optB88-vdW//r²SCAN+rVV10 run on amorphous HfO2 with 6.7 OH per nm², reaction HfCl4 → HfCl3* + Cl* at a full inhibitor layer of CF3C2H4SH (bound by CF3C2H4SH + OH* → C3H4SF3* + H2O; 3.3 per nm²), 1.19 nm² cell (remark: not checked against measurements; one patch of a glass that a learned potential made) finished: adsorbed-product state energy with respect to the isolated reactants = -0.60 eV
transition-state theory on ωB97M-V//r²SCAN+rVV10 run on methylated amorphous SiO2 with 2.8 Si-CH3/nm² and 1.4 OH/nm² (model of SiOCH), reaction O-[C3H9Si]* + Mn(iPr-amd)2 → O-Mn(iPr-amd)* + [C3H9Si]iPr-amd (Mn(iPr-amd)2 = bis(N,N'-diisopropylacetamidinato)manganese) at a full inhibitor layer of (dimethylamino)trimethylsilane (bound by SiMe3(NMe2) + H* → SiC3H9* + C2H7N; 0.7 per nm²), supercell area 1.45 nm², p_gas = 10 Pa (remark: not checked against measurements; one patch of a glass that a learned potential made; the slab may have a lower form; with estimated vibrations) finished: log10 of the net rate per site in s⁻¹ at 150 °C, ignoring competing reactions = -18.4, log10 of the net rate per site in s⁻¹ at 250 °C, ignoring competing reactions = -16.2, log10 of the net rate per site in s⁻¹ at 350 °C, ignoring competing reactions = -14.7
transition-state theory on r²SCAN+rVV10 run on TiN (100), bare, reaction TiI4 → TiI3* + I* at a full inhibitor layer of aniline (bound by aniline → C6H6N* + ½ H2; 4.5 per nm²), supercell area 1.78 nm², p_gas = 10 Pa (remark: not checked against measurements; an unconfirmed saddle; the product can fall back, so it assumes a further step that takes 1 s; with estimated vibrations) finished: log10 of the net rate per site in s⁻¹ at 250 °C, ignoring competing reactions = -19.2, log10 of the net rate per site in s⁻¹ at 400 °C, ignoring competing reactions = -18.0, log10 of the net rate per site in s⁻¹ at 550 °C, ignoring competing reactions = -17.1
optB88-vdW//r²SCAN+rVV10 run on clean W(110) surface, MoO2Cl2 adsorbed on a full inhibitor layer of butanethiol (bound by BuSH → C4H9S* + ½ H2; 6.1 per nm²), less one molecule per cell,, 1.48 nm² of surface per supercell (remark: not checked against measurements; it binds more strongly between the inhibitors; the adsorbed precursor is ionized, so this holds only at about one per cell; the reference layer relaxed to a lower form) finished: adsorption energy for molecular (undissociated) adsorption, negative if favourable = -1.07 eV
transition-state theory on r²SCAN+rVV10 run on bare Ru(0001), reaction Ru(EtCp)2 → C14H17Ru* + H* (by C-H scission; Ru(EtCp)2 = bis(ethylcyclopentadienyl)ruthenium) at a full inhibitor layer of (3-aminopropyl)triethoxysilane (bound by APTES → SiC9H22NO3* + ½ H2; 1.3 per nm²), less one molecule per cell,, 1.57 nm² cell, gas at 10 Pa (remark: not checked against measurements; a higher saddle may lie on the way; assumes that the H is carried off; with estimated vibrations) finished: log10 of the net rate per site in s⁻¹ at 150 °C, ignoring competing reactions = 4.2, log10 of the net rate per site in s⁻¹ at 250 °C, ignoring competing reactions = 4.1, log10 of the net rate per site in s⁻¹ at 350 °C, ignoring competing reactions = 4.1
optB88-vdW//r²SCAN+rVV10 run on bare Cu(111), reaction Cu-[C4H11Si]* + HfCl4 → Cu-HfCl3* + [C4H11Si]Cl at a full inhibitor layer of butylsilane (bound by SiH3(nBu) → SiC4H11* + ½ H2; 6.1 per nm²), 1.48 nm² cell (remark: not checked against measurements; a surface atom is drawn up, over an unknown barrier; from a constrained structure, not a true saddle) finished: apparent barrier (transition state vs. separated reactants) = 6.44 eV, reaction barrier from the adsorbed state = 6.89 eV